Computed values

compound	symmetry	case	theory	ionization energy [eV]
barium fluorozirconate	Cmme	(110) face, 12.6 Å thick layer	r2SCAN meta-GGA	8.82
Hg2Zn3S4Se	Cm	(010) surface, 3.9 Å film	HISS	6.76
CaNbO4	P-1	(110) face, 11.2 Å thick layer	TASK	6.02
Sr6S5Se	C2/m	(010) surface, 19.1 Å film	DFT (PBEsol)	4.08